Relaxed structures from a DFT study of these cases:
- HfCl4 adsorbed on a full inhibitor layer of 1-octanethiol (bound by OctSH → C8H17S* + ½ H2; 5.7 per nm²) on bare Ru(0001)
- the reaction [C8H17S]* + HfCl4 → Cl* + [C8H17S]HfCl3 at a full inhibitor layer of 1-octanethiol (bound by OctSH → C8H17S* + ½ H2; 5.7 per nm²) on bare Ru(0001)
- the reaction HfCl4 → HfCl3* + Cl* at a full inhibitor layer of 1-octanethiol (bound by OctSH → C8H17S* + ½ H2; 5.7 per nm²) on bare Ru(0001)
- HfCl4 adsorbed on a full inhibitor layer of 1-octanethiol (bound by OctSH → C8H17S* + ½ H2; 5.7 per nm²), less one molecule per cell, on bare Ru(0001)
- the reaction [C8H17S]* + HfCl4 → Cl* + [C8H17S]HfCl3 at a full inhibitor layer of 1-octanethiol (bound by OctSH → C8H17S* + ½ H2; 5.7 per nm²), less one molecule per cell, on bare Ru(0001)
- the reaction HfCl4 → HfCl3* + Cl* at a full inhibitor layer of 1-octanethiol (bound by OctSH → C8H17S* + ½ H2; 5.7 per nm²), less one molecule per cell, on bare Ru(0001)

They can include metastable forms and reference structures, such as a clean host or a free molecule. Learned potentials proposed many of the starting structures, and made any amorphous part.

A slab (C72H153Ru100S9), relaxed in r2SCAN+rVV10 with the first 50 atoms held:
334
Lattice="13.485 0 0 -6.7425 11.6784 0 0 0 32.5" pbc="T T F"
Ru 0 1.557 6
Ru 2.697 1.557 6
Ru 5.394 1.557 6
Ru 8.091 1.557 6
Ru 10.788 1.557 6
Ru -1.349 3.893 6
Ru 1.348 3.893 6
Ru 4.045 3.893 6
Ru 6.742 3.893 6
Ru 9.439 3.893 6
Ru -2.697 6.229 6
Ru 0 6.229 6
Ru 2.697 6.229 6
Ru 5.394 6.229 6
Ru 8.091 6.229 6
Ru -4.046 8.564 6
Ru -1.349 8.564 6
Ru 1.348 8.564 6
Ru 4.045 8.564 6
Ru 6.742 8.564 6
Ru -5.394 10.9 6
Ru -2.697 10.9 6
Ru 0 10.9 6
Ru 2.697 10.9 6
Ru 5.394 10.9 6
Ru 1.348 0.779 8.126
Ru 4.045 0.779 8.126
Ru 6.742 0.779 8.126
Ru 9.439 0.779 8.126
Ru 12.136 0.779 8.126
Ru 0 3.114 8.126
Ru 2.697 3.114 8.126
Ru 5.394 3.114 8.126
Ru 8.091 3.114 8.126
Ru 10.788 3.114 8.126
Ru -1.349 5.45 8.126
Ru 1.348 5.45 8.126
Ru 4.045 5.45 8.126
Ru 6.742 5.45 8.126
Ru 9.439 5.45 8.126
Ru -2.697 7.786 8.126
Ru 0 7.786 8.126
Ru 2.697 7.786 8.126
Ru 5.394 7.786 8.126
Ru 8.091 7.786 8.126
Ru -4.046 10.121 8.126
Ru -1.349 10.121 8.126
Ru 1.348 10.121 8.126
Ru 4.045 10.121 8.126
Ru 6.742 10.121 8.126
Ru 0.003 1.538 10.248
Ru 2.7 1.559 10.236
Ru 5.396 1.552 10.242
Ru 8.091 1.559 10.232
Ru -1.351 3.9 10.24
Ru 4.049 3.903 10.23
Ru 9.44 3.892 10.229
Ru -2.688 6.227 10.242
Ru 0.006 6.234 10.224
Ru 2.688 6.236 10.238
Ru 8.099 6.227 10.241
Ru 4.041 8.569 10.242
Ru -5.395 10.89 10.245
Ru -0.011 10.901 10.234
Ru 5.391 10.898 10.228
Ru 10.789 1.554 10.254
Ru 1.356 3.905 10.253
Ru 6.76 3.893 10.254
Ru 5.393 6.24 10.256
Ru 1.337 8.544 10.281
Ru -4.044 8.573 10.261
Ru -1.331 8.559 10.283
Ru 6.742 8.564 10.26
Ru -2.709 10.895 10.257
Ru 2.702 10.9 10.265
Ru 1.393 0.797 12.317
Ru 4.086 0.765 12.313
Ru 6.751 0.798 12.295
Ru 9.45 0.76 12.323
Ru 12.128 0.807 12.305
Ru 0.004 3.083 12.293
Ru 2.702 3.148 12.295
Ru 5.385 3.128 12.293
Ru 8.116 3.127 12.317
Ru 10.8 3.118 12.308
Ru -1.346 5.444 12.295
Ru 1.403 5.44 12.323
Ru 4.078 5.418 12.297
Ru 6.729 5.474 12.317
Ru 9.451 5.462 12.284
Ru 8.097 7.736 12.321
Ru -2.712 7.754 12.328
Ru 2.747 7.791 12.323
Ru 5.41 7.796 12.326
Ru -1.337 10.138 12.303
Ru 1.347 10.135 12.296
Ru 4.059 10.147 12.328
Ru 6.771 10.142 12.31
Ru -4.066 10.102 12.354
Ru -0.017 7.821 12.596
S 2.74 1.67 14.028
S -0.001 5.987 14.034
S 8.027 1.577 14.05
S 12.102 2.357 14.125
S 5.439 4.662 14.116
S 3.955 8.665 14.098
S 9.418 6.91 14.161
S -0.189 9.531 14.177
S -5.516 10.413 14.278
H 10.072 4.88 15.312
H 8.317 5.113 15.326
H 4.106 6.196 15.412
H 7.52 8.261 15.371
H 12.716 0.48 15.491
H 10.965 0.778 15.522
C 9.277 5.604 15.507
H -1.965 8.596 15.507
H 2.33 9.67 15.521
C 11.948 1.25 15.609
C 4.494 5.197 15.623
H -1.908 10.356 15.604
H 6.585 0.577 15.668
C 7.209 1.474 15.704
H 6.553 2.349 15.732
H 3.651 4.503 15.687
H -1.175 4.872 15.74
C 3.029 8.848 15.697
C 7.439 9.31 15.664
C -1.299 9.449 15.667
C 2.155 1.795 15.767
H 1.677 2.777 15.822
C -0.572 5.784 15.775
H 2.45 7.925 15.79
H 6.38 9.546 15.785
H 1.39 1.019 15.864
H -1.241 6.632 15.946
H 3.694 0.632 16.709
H 4.04 2.356 16.662
H 1.098 4.783 16.692
H 8.796 0.531 16.798
C 3.237 1.624 16.814
H 8.876 2.289 16.79
C 0.494 5.684 16.848
H 6.137 5.952 16.779
H 1.185 6.533 16.789
H 4.444 10.029 16.804
C 8.184 1.441 16.861
C 12.112 2.042 16.89
H -0.43 2.603 16.852
H 5.911 4.214 16.905
C 5.371 5.169 16.859
C 9.367 6.228 16.883
C 3.905 9.08 16.909
H -4.266 9.184 16.87
C -5.259 9.644 16.921
H 11.311 2.788 16.962
H -3.19 6.808 16.963
H 8.551 6.945 17.007
H 4.667 8.293 16.976
H 0.121 8.479 16.957
C -0.503 9.38 16.951
H 0.194 10.227 16.989
H -5.086 10.728 16.961
H 10.12 4.476 17.901
H 12.884 0.389 18.034
H 8.373 4.661 17.993
C 9.32 5.218 18.027
C 12.106 1.159 18.131
C 4.568 5.348 18.143
H 4 6.287 18.102
H 2.355 9.925 18.148
H 11.15 0.623 18.198
H 6.684 0.689 18.214
C 7.444 1.482 18.194
C 2.627 1.781 18.203
H 3.82 4.547 18.213
H -0.894 4.816 18.245
C -0.181 5.65 18.217
H 2.459 8.181 18.225
H 7.264 8.158 18.171
H -2.065 8.538 18.179
C 3.07 9.094 18.187
C 7.505 9.229 18.2
C -1.388 9.403 18.192
H 6.539 9.745 18.244
H -2.037 10.288 18.165
H 1.804 1.061 18.313
H 6.889 2.427 18.265
H 2.161 2.774 18.275
H -0.784 6.561 18.331
H 4.075 0.617 19.299
H 4.406 2.341 19.292
H -0.185 2.475 19.344
H 1.333 4.603 19.346
H 8.872 0.375 19.368
C 8.351 1.342 19.408
C 3.596 1.603 19.364
C 12.335 1.955 19.409
H 9.134 2.111 19.373
H 6.056 4.42 19.39
C 5.441 5.332 19.391
C 0.761 5.538 19.408
C 9.469 5.91 19.377
H 6.15 6.171 19.352
H 1.502 6.347 19.375
H -3.063 6.456 19.392
H -4.226 9.009 19.433
H 11.571 2.741 19.483
H 8.685 6.671 19.474
H 4.636 8.379 19.479
H 0.106 8.539 19.48
C 3.896 9.191 19.462
C -0.577 9.399 19.481
C -5.187 9.537 19.463
H 4.475 10.123 19.456
H 0.067 10.288 19.504
H -4.939 10.608 19.481
H 10.187 4.215 20.5
H 13.058 0.312 20.596
H 8.449 4.453 20.593
C 9.409 4.986 20.585
H 11.33 0.597 20.737
H 6.784 0.703 20.738
C 12.301 1.106 20.671
C 7.586 1.454 20.719
C 2.889 1.74 20.706
H 2.39 2.719 20.749
H 3.941 4.551 20.717
H -0.741 4.781 20.749
C 4.645 5.394 20.686
C 0.003 5.589 20.729
H 4.026 6.301 20.693
H 7.311 8.099 20.723
H 2.451 8.205 20.713
H -2.056 8.456 20.726
C 3.045 9.129 20.722
C 7.553 9.171 20.739
C -1.433 9.361 20.738
H 2.313 9.947 20.709
H -2.138 10.204 20.728
H 2.082 0.997 20.763
H 7.079 2.428 20.757
H -0.571 6.525 20.773
H 6.587 9.69 20.758
H 8.955 0.316 21.934
H 4.302 0.616 21.883
C 3.794 1.59 21.92
C -0.951 1.909 21.943
H 9.263 2.043 21.932
H 4.591 2.345 21.883
H 0.031 2.398 21.893
H 1.453 4.548 21.937
H 6.154 4.47 21.913
C 5.517 5.367 21.933
C 9.586 5.738 21.898
H 6.205 6.223 21.917
H -2.932 6.258 21.89
H 1.638 6.289 21.945
C 8.458 1.297 21.956
H 11.795 2.719 21.997
C 0.886 5.489 21.964
H 8.821 6.522 21.971
H 4.593 8.381 22.019
H 0.102 8.564 22.019
H -4.193 8.98 21.995
C 3.854 9.194 22.01
C -0.615 9.396 22.021
C -5.162 9.493 22.012
H 4.436 10.125 22.029
H -0.007 10.31 22.039
H -4.931 10.568 22.035
H 13.178 0.25 23.146
H 10.269 4.064 23.058
H 8.539 4.331 23.137
C 9.506 4.848 23.131
C 12.449 1.068 23.209
C 3.033 1.715 23.234
H 4.041 4.521 23.243
C 4.716 5.384 23.228
H 4.069 6.269 23.239
H 2.406 8.185 23.233
H 2.257 9.925 23.247
H 11.461 0.594 23.255
H 6.875 0.687 23.276
H 2.241 0.956 23.262
C 7.675 1.437 23.255
H 7.168 2.41 23.262
H 2.518 2.683 23.254
H -0.649 4.758 23.275
C 0.093 5.565 23.262
H -0.478 6.501 23.276
H 7.371 8.033 23.264
H -2.063 8.407 23.261
C 2.992 9.112 23.262
C 7.568 9.112 23.279
C -1.467 9.329 23.281
H 6.584 9.593 23.271
H -2.193 10.15 23.269
C 9.687 5.62 24.43
H 9.039 0.326 24.525
H 4.419 0.605 24.479
C 8.547 1.302 24.495
C 3.923 1.579 24.461
C -0.795 1.875 24.477
H 9.332 2.064 24.503
H 0.197 2.335 24.465
H 4.704 2.345 24.463
H 1.539 4.546 24.52
H 6.243 4.491 24.486
C 5.596 5.374 24.47
C 0.968 5.479 24.506
H -2.823 6.114 24.458
H 1.689 6.301 24.538
H 6.246 6.253 24.496
H 8.921 6.393 24.534
H -1.529 2.68 24.575
H 4.519 8.347 24.6
H 0.066 8.552 24.606
H -4.199 8.987 24.599
C 3.8 9.169 24.551
C -0.645 9.382 24.562
C -5.172 9.482 24.554
H 4.367 10.103 24.616
H -0.068 10.309 24.62
H -4.993 10.561 24.603
H 9.618 4.966 25.302
H 12.62 1.252 25.372
H 7.966 1.41 25.413
H 3.353 1.68 25.386
H 5.003 5.37 25.387
H 0.373 5.519 25.421
H 3.158 9.107 25.432
H 7.751 9.198 25.446
H -1.278 9.327 25.449

A slab (C64Cl4H136HfRu100S8), relaxed in r2SCAN+rVV10 with the first 50 atoms held:
313
Lattice="13.485 0 0 -6.7425 11.6784 0 0 0 35" pbc="T T F"
Ru 0 1.557 6
Ru 2.697 1.557 6
Ru 5.394 1.557 6
Ru 8.091 1.557 6
Ru 10.788 1.557 6
Ru -1.349 3.893 6
Ru 1.348 3.893 6
Ru 4.045 3.893 6
Ru 6.742 3.893 6
Ru 9.439 3.893 6
Ru -2.697 6.229 6
Ru 0 6.229 6
Ru 2.697 6.229 6
Ru 5.394 6.229 6
Ru 8.091 6.229 6
Ru -4.046 8.564 6
Ru -1.349 8.564 6
Ru 1.348 8.564 6
Ru 4.045 8.564 6
Ru 6.742 8.564 6
Ru -5.394 10.9 6
Ru -2.697 10.9 6
Ru 0 10.9 6
Ru 2.697 10.9 6
Ru 5.394 10.9 6
Ru 1.348 0.779 8.126
Ru 4.045 0.779 8.126
Ru 6.742 0.779 8.126
Ru 9.439 0.779 8.126
Ru 12.136 0.779 8.126
Ru 0 3.114 8.126
Ru 2.697 3.114 8.126
Ru 5.394 3.114 8.126
Ru 8.091 3.114 8.126
Ru 10.788 3.114 8.126
Ru -1.349 5.45 8.126
Ru 1.348 5.45 8.126
Ru 4.045 5.45 8.126
Ru 6.742 5.45 8.126
Ru 9.439 5.45 8.126
Ru -2.697 7.786 8.126
Ru 0 7.786 8.126
Ru 2.697 7.786 8.126
Ru 5.394 7.786 8.126
Ru 8.091 7.786 8.126
Ru -4.046 10.121 8.126
Ru -1.349 10.121 8.126
Ru 1.348 10.121 8.126
Ru 4.045 10.121 8.126
Ru 6.742 10.121 8.126
Ru -0.004 1.549 10.245
Ru 5.404 1.546 10.236
Ru 2.695 1.559 10.236
Ru 8.088 1.557 10.237
Ru -1.349 3.903 10.247
Ru 4.036 3.886 10.244
Ru 6.755 3.901 10.243
Ru 9.444 3.892 10.236
Ru 0.002 6.235 10.24
Ru 5.4 6.233 10.243
Ru 8.095 6.234 10.245
Ru 4.045 8.569 10.242
Ru -5.406 10.895 10.25
Ru -2.709 10.906 10.228
Ru -0.006 10.904 10.235
Ru 2.709 10.911 10.241
Ru 5.398 10.891 10.233
Ru 10.791 1.553 10.254
Ru 1.362 3.891 10.26
Ru -2.69 6.23 10.253
Ru 2.686 6.247 10.261
Ru 1.35 8.55 10.277
Ru -4.047 8.572 10.253
Ru -1.332 8.56 10.264
Ru 6.743 8.561 10.253
Ru 1.348 0.735 12.338
Ru 4.046 0.776 12.295
Ru 6.724 0.799 12.329
Ru 9.448 0.765 12.321
Ru 12.145 0.784 12.329
Ru -0.011 3.074 12.303
Ru 2.687 3.119 12.329
Ru 5.385 3.134 12.29
Ru 8.113 3.117 12.297
Ru 10.792 3.141 12.307
Ru -1.371 5.431 12.318
Ru 1.393 5.419 12.327
Ru 4.048 5.423 12.3
Ru 6.741 5.457 12.328
Ru 9.436 5.453 12.318
Ru -2.735 7.793 12.326
Ru 2.743 7.79 12.349
Ru 5.422 7.8 12.317
Ru 8.082 7.823 12.343
Ru -4.052 10.123 12.282
Ru -1.372 10.138 12.311
Ru 1.346 10.137 12.288
Ru 4.061 10.149 12.316
Ru 6.778 10.141 12.285
Ru 0.006 7.808 12.563
S 8.062 1.628 14.047
S -0.001 6.023 14.015
S -0.013 9.618 14.036
S 2.709 1.311 14.103
S -1.239 2.263 14.12
S 5.331 4.639 14.051
S 9.43 6.976 14.05
S 4.206 8.671 14.069
H -3.281 11.046 15.316
H 0.009 0.72 15.443
H 6.568 9.965 15.54
C 3.018 0.312 15.645
H 7.341 3.295 15.581
C -0.617 1.57 15.724
C 7.878 2.357 15.74
H -0.601 11.105 15.744
H 9.84 3.213 15.76
C 4.901 4.48 15.837
H -3.033 5.751 15.789
C -0.088 6.312 15.83
C 9.698 6.544 15.815
C 4.561 9.219 15.809
C -0.092 10.139 15.795
H 1.89 10.923 15.792
H 3.81 4.505 15.889
H 1.928 7.047 15.934
H -0.647 7.243 15.942
H 4.079 10.195 15.886
H 4.854 1.329 15.998
H 1.016 2.927 15.968
H 2.045 0.114 16.102
H 5.242 3.488 16.13
H -2.489 8.205 16.148
H 6.496 8.319 16.147
H -0.692 5.493 16.229
H 8.756 6.116 16.171
C 6.022 9.304 16.225
H 11.981 1.2 16.25
H 7.249 1.671 16.314
H 6.569 5.749 16.26
H -0.737 9.435 16.329
C 9.216 2.586 16.407
H 1.776 9.282 16.402
C 1.281 10.258 16.416
C 3.924 1.123 16.544
H 9.738 1.626 16.503
C 0.136 2.601 16.537
H 1.732 5.391 16.488
C 1.266 6.383 16.504
H 4.021 8.517 16.453
H 5.019 6.493 16.592
C -3.336 7.724 16.65
H 3.453 2.098 16.715
H -0.497 3.485 16.67
C 5.572 5.552 16.673
H -4.128 8.479 16.691
H 8.612 4.222 17.679
C 6.067 9.828 17.666
H 5.691 10.86 17.677
H 7.46 0.095 17.839
H 1.147 1.164 17.797
C 9.059 3.225 17.784
H -5.327 10.375 17.841
C 1.2 10.788 17.842
H -1.94 11.24 17.76
C 4.24 0.493 17.893
C 0.548 2.076 17.91
C 1.107 6.876 17.939
H 0.678 7.885 17.922
H 3.225 11.515 17.914
H 11.083 3.936 17.958
H -2.256 6.421 17.98
C 5.714 5.124 18.128
C -2.942 7.276 18.054
H 5.937 1.767 18.244
H 2.236 3.386 18.18
H 6.246 4.166 18.162
H 3.161 7.469 18.205
H 5.35 9.251 18.266
H 3.307 0.214 18.398
H 8.349 2.636 18.382
H -1.389 8.725 18.386
H 7.787 8.758 18.417
C 7.41 9.788 18.389
H 0.546 10.141 18.443
H -0.35 1.78 18.469
C 10.375 3.332 18.54
H 0.369 6.25 18.459
H 7.416 6.38 18.478
C 2.554 10.897 18.525
H 10.822 2.331 18.616
H 4.726 4.935 18.567
H -3.832 6.899 18.576
H 3.022 9.907 18.576
C 1.329 3.096 18.727
C 2.395 6.897 18.746
C 5.024 1.459 18.772
H 0.731 4.011 18.828
H 2.785 5.876 18.836
H 4.438 2.377 18.901
C -2.286 8.358 18.9
C 6.466 6.137 18.975
H 5.902 7.076 19.024
H -2.957 9.219 18.989
C 7.268 10.318 19.815
H 6.904 11.353 19.777
H 8.744 0.814 19.851
C 10.23 3.92 19.937
H 9.831 4.94 19.871
C 2.451 11.492 19.919
H 6.014 0.005 20.013
H 11.249 0.446 20.015
H 2.308 1.675 20.018
H 1.781 8.503 20.036
C 5.4 0.906 20.137
C 1.711 2.592 20.113
C 2.204 7.494 20.133
H -1.213 4.553 20.18
H -1.245 6.978 20.179
H -4.159 10.849 20.192
H 7.332 4.702 20.316
C -1.901 7.854 20.284
H 6.478 9.746 20.321
H 3.392 3.908 20.405
C 6.754 5.632 20.38
H 4.235 8.147 20.4
H 7.045 2.252 20.474
H 9.482 3.34 20.495
H 1.754 10.893 20.522
H -0.319 9.269 20.644
C 3.782 11.589 20.644
H 4.491 0.58 20.658
H 0.799 2.304 20.654
H -1.529 2.922 20.737
C -1.948 3.936 20.717
H 1.452 6.907 20.678
H 8.441 6.909 20.743
H -4.591 9.238 20.735
C -4.958 10.27 20.671
H -2.801 7.492 20.798
H 4.198 10.584 20.789
C 2.478 3.614 20.94
H 5.809 5.363 20.871
C 6.143 1.913 21.003
H 1.876 4.528 21.032
C 3.483 7.564 20.951
H 5.524 2.81 21.133
H 3.903 6.556 21.058
C 7.503 6.633 21.243
C -1.214 8.893 21.157
H 6.92 7.56 21.32
H -1.874 9.758 21.283
H 10.03 1.632 21.818
H 1.174 0.158 22.006
C 10.402 0.617 21.986
H 12.504 1.126 22.144
C -2.089 4.452 22.143
H -2.514 5.462 22.12
C -5.194 10.809 22.078
H 7.165 0.475 22.221
H 3.482 2.222 22.233
H 2.874 9.186 22.224
C 2.85 3.113 22.329
C 3.288 8.176 22.332
C 6.538 1.361 22.365
H -0.03 5.085 22.379
H -0.125 7.511 22.388
H 8.428 5.206 22.549
C -0.816 8.351 22.524
H -3.156 11.389 22.534
H 9.642 0.113 22.594
C 7.816 6.11 22.637
H 5.326 8.853 22.63
H 7.488 10.23 22.55
C 11.714 0.667 22.746
H 8.164 2.748 22.723
H 10.67 3.83 22.682
H 4.486 4.497 22.667
H 5.64 1.011 22.887
H 1.943 2.786 22.85
C -0.768 4.466 22.898
H 2.533 7.6 22.88
H -0.354 3.457 22.977
H -4.017 7.446 23.04
H -1.701 7.932 23.019
H 0.708 9.832 22.951
C -3.958 10.783 22.964
H 5.312 11.343 23.012
H 6.884 5.795 23.122
C 4.578 8.235 23.136
H -3.576 9.766 23.081
C 7.27 2.376 23.23
C 3.567 4.169 23.161
H 2.935 5.051 23.298
H 5.008 7.237 23.259
H 6.635 3.239 23.445
C -0.178 9.4 23.423
C 8.529 7.135 23.505
H 7.917 8.031 23.639
H -0.874 10.217 23.626
H 11.627 1.267 23.657
H -0.881 4.86 23.909
H -4.172 11.176 23.96
H 3.837 3.793 24.149
H 4.417 8.655 24.13
H 7.585 1.944 24.182
H 0.133 8.977 24.381
H 8.764 6.739 24.495
Cl 2.853 10.993 25.372
Cl 6.646 10.566 25.575
Cl 11.807 2.29 26.294
Hf 4.801 11.675 26.414
Cl 4.617 11.114 28.636

A slab (C64Cl4H136HfRu100S8), relaxed in r2SCAN+rVV10 with the first 50 atoms held:
313
Lattice="13.485 0 0 -6.7425 11.6784 0 0 0 35" pbc="T T F"
Ru 0 1.557 6
Ru 2.697 1.557 6
Ru 5.394 1.557 6
Ru 8.091 1.557 6
Ru 10.788 1.557 6
Ru -1.349 3.893 6
Ru 1.348 3.893 6
Ru 4.045 3.893 6
Ru 6.742 3.893 6
Ru 9.439 3.893 6
Ru -2.697 6.229 6
Ru 0 6.229 6
Ru 2.697 6.229 6
Ru 5.394 6.229 6
Ru 8.091 6.229 6
Ru -4.046 8.564 6
Ru -1.349 8.564 6
Ru 1.348 8.564 6
Ru 4.045 8.564 6
Ru 6.742 8.564 6
Ru -5.394 10.9 6
Ru -2.697 10.9 6
Ru 0 10.9 6
Ru 2.697 10.9 6
Ru 5.394 10.9 6
Ru 1.348 0.779 8.126
Ru 4.045 0.779 8.126
Ru 6.742 0.779 8.126
Ru 9.439 0.779 8.126
Ru 12.136 0.779 8.126
Ru 0 3.114 8.126
Ru 2.697 3.114 8.126
Ru 5.394 3.114 8.126
Ru 8.091 3.114 8.126
Ru 10.788 3.114 8.126
Ru -1.349 5.45 8.126
Ru 1.348 5.45 8.126
Ru 4.045 5.45 8.126
Ru 6.742 5.45 8.126
Ru 9.439 5.45 8.126
Ru -2.697 7.786 8.126
Ru 0 7.786 8.126
Ru 2.697 7.786 8.126
Ru 5.394 7.786 8.126
Ru 8.091 7.786 8.126
Ru -4.046 10.121 8.126
Ru -1.349 10.121 8.126
Ru 1.348 10.121 8.126
Ru 4.045 10.121 8.126
Ru 6.742 10.121 8.126
Ru 0.002 1.543 10.249
Ru 2.695 1.555 10.235
Ru 8.085 1.554 10.239
Ru -1.351 3.897 10.242
Ru 4.034 3.884 10.246
Ru 6.752 3.905 10.241
Ru 9.446 3.894 10.234
Ru -2.695 6.223 10.248
Ru -0.001 6.23 10.24
Ru 2.69 6.239 10.249
Ru 5.396 6.233 10.248
Ru 8.096 6.234 10.241
Ru -1.342 8.576 10.248
Ru 4.042 8.57 10.239
Ru 6.74 8.56 10.248
Ru -2.7 10.895 10.241
Ru 5.396 10.89 10.231
Ru 5.406 1.544 10.251
Ru 10.792 1.55 10.252
Ru 1.363 3.89 10.262
Ru -4.049 8.569 10.252
Ru 1.357 8.567 10.255
Ru -5.402 10.894 10.254
Ru -0.008 10.901 10.264
Ru 2.7 10.902 10.251
Ru 1.347 0.728 12.346
Ru 4.057 0.763 12.304
Ru 6.734 0.798 12.337
Ru 9.445 0.763 12.321
Ru 12.148 0.768 12.33
Ru -0.021 3.077 12.294
Ru 2.692 3.109 12.337
Ru 5.381 3.124 12.294
Ru 8.113 3.127 12.274
Ru 10.792 3.135 12.31
Ru -1.35 5.437 12.312
Ru 1.386 5.428 12.327
Ru 4.056 5.407 12.288
Ru 9.433 5.444 12.324
Ru 6.72 5.473 12.33
Ru -2.72 7.802 12.312
Ru 0.003 7.751 12.313
Ru 2.716 7.792 12.33
Ru 5.421 7.797 12.321
Ru 8.083 7.819 12.341
Ru -4.048 10.114 12.292
Ru 1.302 10.121 12.344
Ru 6.779 10.137 12.284
Ru 4.048 10.153 12.312
Ru -1.336 10.118 12.364
S 8.093 1.692 14.044
S -0.017 6.169 14.027
S 9.429 7.007 14.025
S 4.11 8.641 14.026
S 2.73 1.414 14.066
S -1.258 2.267 14.083
S 5.369 4.699 14.089
S -0.031 9.748 14.286
H 6.241 0.224 15.362
H 7.337 3.476 15.399
H 4.234 6.33 15.415
H 0.106 0.977 15.531
C 7.925 2.592 15.65
H 9.808 3.618 15.593
H 6.16 10.123 15.598
H -3.1 11.513 15.613
C -0.61 1.775 15.739
C 4.629 5.343 15.661
H -0.94 7.512 15.718
C -0.203 10.915 15.72
C 3.075 0.755 15.772
C -0.292 6.634 15.782
C -3.942 6.881 15.844
C 4.223 9.199 15.78
H 3.631 10.115 15.812
H 0.851 3.334 15.864
H 3.793 4.678 15.893
H -3.183 6.114 16.021
H 1.556 7.689 15.954
H -2.723 8.641 16.01
H 1.83 11.522 16.018
H 4.756 2.048 16.088
H 2.108 0.503 16.215
H -0.838 5.807 16.242
H 8.579 6.495 16.184
H 12.026 1.357 16.288
H 7.338 1.949 16.31
C 9.256 2.956 16.271
H 6.549 5.938 16.347
H 6.202 8.497 16.264
C 5.637 9.438 16.277
H -1.032 10.487 16.295
H 9.868 2.054 16.389
H 3.72 8.434 16.378
H -4.406 8.898 16.441
C 0.012 2.952 16.46
H -0.726 3.76 16.51
C 0.983 6.955 16.531
C -3.578 8.186 16.526
C 3.826 1.775 16.602
H 1.606 6.056 16.613
H 1.465 9.925 16.632
C 1.068 10.943 16.553
H 3.228 2.692 16.661
C 5.684 5.388 16.74
H 6.035 4.373 16.951
H 8.491 4.556 17.491
C 9.039 3.618 17.627
C 5.569 10.011 17.693
H 5.105 11.005 17.653
H 1.175 1.766 17.84
H -2.523 4.574 17.829
H 4.867 7.054 17.842
H 0.089 8.438 17.804
H 7.081 0.787 17.908
C 0.464 2.6 17.872
C 0.654 7.504 17.918
H -5.886 10.733 17.868
H 4.749 0.381 17.969
C 4.127 1.282 18.015
C 5.233 6.039 18.038
H -2.477 7.12 18.028
C -3.236 7.913 17.987
C 0.861 11.503 17.958
H 1.988 4.118 18.073
H 9.572 0.667 18.182
H 8.389 2.978 18.24
H 2.559 8.435 18.285
H 4.887 9.393 18.294
H -1.844 9.528 18.275
H -0.398 2.237 18.448
H 5.765 2.627 18.402
C 10.319 3.893 18.402
H -0.023 6.808 18.434
C 6.897 10.103 18.43
H 3.191 0.975 18.502
H 10.887 2.96 18.51
H 4.385 5.485 18.461
H -4.12 7.503 18.494
H 7.354 9.105 18.481
H 0.189 10.836 18.516
C 1.094 3.774 18.613
H 0.394 4.619 18.61
H 7.219 6.625 18.589
C 8.896 0.01 18.744
C 1.872 7.748 18.795
C -2.728 9.11 18.772
H -3.482 9.906 18.774
H 2.674 10.727 18.835
C 4.814 2.339 18.871
H 4.199 3.248 18.88
H 2.422 6.808 18.922
C 6.375 6.085 19.042
H 6.736 5.066 19.223
H 9.496 5.43 19.661
C 10.046 4.488 19.776
C 6.721 10.652 19.843
H 6.335 11.676 19.781
H 8.12 1.552 20.021
H 2.145 2.567 20.043
C 1.454 3.419 20.047
H 0.989 9.272 20.029
C 8.653 0.598 20.127
H -1.517 5.416 20.058
H 5.657 7.756 20.19
H -1.613 7.925 20.17
C 1.518 8.32 20.16
C -2.376 8.714 20.199
H -4.732 11.263 20.221
H 5.705 0.995 20.294
C 5.075 1.892 20.301
H 9.376 3.815 20.331
H 10.586 1.504 20.422
H 2.975 4.916 20.375
C 6.021 6.736 20.366
H 5.945 10.067 20.357
H 3.459 9.166 20.545
H 0.55 3.066 20.555
C -2.186 4.733 20.601
H -5.081 9.595 20.633
H -0.995 10.308 20.63
H 6.687 3.263 20.713
H -1.63 3.791 20.708
H 0.805 7.651 20.662
H -3.256 8.255 20.668
C -5.489 10.61 20.677
H 1.226 11.62 20.682
H 4.127 1.586 20.767
H 5.184 6.194 20.826
C 2.056 4.557 20.859
H 1.362 5.408 20.857
H 8.019 7.335 20.874
C 9.909 0.824 20.958
C 2.726 8.53 21.061
C -1.885 9.85 21.081
H -2.642 10.643 21.121
H 3.713 11.558 21.072
C 5.729 2.964 21.162
H 5.104 3.867 21.159
H 3.227 7.569 21.226
C 7.194 6.773 21.333
H 7.577 5.756 21.485
H -0.085 1.123 21.694
H -3.017 6.254 21.87
H 1.623 1.413 22.04
C -2.476 5.308 21.981
C -5.685 11.006 22.139
H 9.022 2.332 22.198
H 1.883 10.121 22.224
C 0.759 0.806 22.309
C 9.591 1.405 22.331
H 3.084 3.334 22.299
C 2.364 4.16 22.298
H -0.527 6.204 22.289
H -0.796 8.602 22.445
C 2.375 9.159 22.402
H 10.33 4.632 22.516
H 6.398 8.377 22.51
C -1.557 9.389 22.494
H 6.621 1.634 22.587
C 5.967 2.512 22.595
H 6.987 10.41 22.566
H 11.497 2.378 22.692
H 3.826 5.71 22.711
C 6.848 7.393 22.678
H -4.787 10.748 22.712
H 1.454 3.765 22.764
C -1.215 5.525 22.802
H 4.348 9.963 22.808
H 8.921 0.718 22.862
H 1.632 8.535 22.913
H -2.446 8.921 22.933
H 5.017 2.173 23.026
H -0.686 4.582 22.961
H -0.159 10.965 22.995
H 7.523 3.945 23.081
C 2.901 5.309 23.137
H -4.666 8.156 23.142
C 10.819 1.677 23.186
H 2.18 6.13 23.185
H 6.072 6.79 23.163
H 0.489 1.055 23.34
C 3.583 9.358 23.306
H 11.378 0.758 23.378
C -1.075 10.518 23.39
C 6.566 3.596 23.479
H 5.902 4.461 23.539
H -1.822 11.312 23.454
C 8.051 7.525 23.599
H 4.042 8.401 23.564
H -1.433 5.953 23.783
H 8.503 6.549 23.796
H 10.546 2.109 24.151
H 3.117 4.993 24.16
H 3.316 9.864 24.235
H -0.865 10.172 24.404
H 6.74 3.237 24.495
H 7.782 7.973 24.557
Cl 3.096 1.213 25.111
Cl -0.169 3.061 25.545
Cl 6.592 10.926 25.615
Hf 1.022 1.172 26.125
Cl 1.351 1.213 28.402
